Computed values

Formula & Space group & System & Method & Atomic volume [A^3/atom] \\
\hline
K2NaInI4 & P2/m & -0.75% uniaxial strain along [010] & PET-OMAD-S (machine-learned potential) & 40 \\
AlGa$_3$P$_2$N$_2$ & No. 6 & - & r2SCAN & 15 \\